{"compound": "elementary step Ru(acac)3* → Ru(CH3C(O)CHC(CH2)O)(acac)2* + H* on Ru(0001) with 15.7 Zn nm⁻² preadsorbed", "system": "1.59 nm² cell, acac: acetylacetonate", "method": "harmonic transition-state theory on RPBE//rev-vdW-DF2", "remark": "may be too fast, as any rise to the separated fragments isn't counted", "log10 of the reactive sticking probability at 300 °C": -35.7}
{"compound": "reaction SiH3N(CH3)2* → N(CH3)2* + SiH3* on Si-terminated PtSi(011) (axes b < a < c) precovered with 5.1 F per nm²", "system": "surface cell area 1.58 nm²", "method": "harmonic transition-state theory on rev-vdW-DF2", "remark": "this method missed its lab check on clean surfaces' barriers; the surface itself rearranges; the layer rearranges into a higher form than its reference, and a lower one may exist; any barrier to entering the layer is left out; may be too fast, as any rise to the separated fragments isn't counted", "log10 of the reactive sticking coefficient at 300 °C, neglecting site blocking by the layer": -8.3}
{"compound": "elementary step RhCl(PF3)2* → RhCl(PF3)* + PF3* on Rh(111) at an B precoverage of 23.5 nm⁻²", "system": "surface cell area 1.57 nm²", "method": "harmonic transition-state theory on RPBE//rev-vdW-DF2", "remark": "the layer has a lower arrangement that the search missed; the barrier may be far too high, as the path may not begin at the reactant's lowest pose; the surface itself rearranges; the search may have missed a lower arrangement of the layer; may be too fast, as any rise to the separated fragments isn't counted", "log10 of the reactive sticking probability at 300 °C": 0.0}
{"compound": "the reaction MoOCl4* → MoCl4* + O* on Mo(321) precovered with 7.2 CH3 per nm²", "system": "1.11 nm² cell", "method": "harmonic transition-state theory on rev-vdW-DF2", "remark": "this method missed its lab check on clean surfaces' barriers; the barrier may be too high, as the path starts above the reactants' lowest state; the layer rearranges into a higher form than its reference, and a lower one may exist; the search may have missed a lower arrangement of the layer; any barrier to entering the layer is left out; may be too fast, as any rise to the separated fragments isn't counted", "log10 of the reactive sticking coefficient at 300 °C, neglecting site blocking by the layer": 0.0}
{"compound": "H loss from SiH3CH3* to give SiH2CH3* and H* on the Si-terminated (112) facet of tetragonal-phase WSi2 already carrying 6.4 Br adatoms per nm²", "system": "surface cell area 1.24 nm²", "method": "harmonic transition-state theory on r²SCAN+rVV10//rev-vdW-DF2", "remark": "the same calculation in rev-vdW-DF2 missed its lab check on clean surfaces' barriers; the layer has a lower arrangement that the search missed; the surface itself rearranges", "log10 of the reactive sticking coefficient at 300 °C, neglecting site blocking by the layer": -8.8}
{"compound": "reaction Cu(hfac)(cod)* → Cu(cod)* + hfac* on Al-terminated θ-CuAl2(001) precovered with 3.8 CH3 per nm²", "system": "1.83 nm² cell, cod: 1,5-cyclooctadiene, hfac: hexafluoroacetylacetonate", "method": "harmonic transition-state theory on RPBE//rev-vdW-DF2", "remark": "the surface itself rearranges; the search may have missed a lower arrangement of the layer; may be too fast, as any rise to the separated fragments isn't counted", "log10 of the reactive sticking coefficient at 300 °C, neglecting site blocking by the layer": -5.2}
{"compound": "acac dissociation from adsorbed Ir(acac)(CO)2 into Ir(CO)2* + acac* on Al-precovered Ir(111) (11.2 Al/nm²)", "system": "1.61 nm² cell, acac: acetylacetonate", "method": "harmonic transition-state theory on RPBE//rev-vdW-DF2", "remark": "the surface itself rearranges; the layer rearranges into a higher form than its reference, and a lower one may exist; the search may have missed a lower arrangement of the layer; no saddle was found on the path; may be too fast, as any rise to the separated fragments isn't counted", "log10 of the reactive sticking probability at 300 °C": 0.0}
{"compound": "the reaction Ru(Me-amd)2(CO)2* → Ru(Me-amd)2(CO)* + CO* on Al-terminated RuAl(100) precovered with 1.9 Me-amd per nm²", "system": "1.61 nm² cell, Me-amd: N,N'-dimethylacetamidinate", "method": "harmonic transition-state theory on r²SCAN+rVV10//rev-vdW-DF2", "remark": "the same calculation in rev-vdW-DF2 missed its lab check on clean surfaces' barriers; any barrier to entering the layer is left out; DFT didn't follow the whole path; may be too fast, as any rise to the separated fragments isn't counted", "log10 of the reactive sticking coefficient at 300 °C, neglecting site blocking by the layer": 0.0}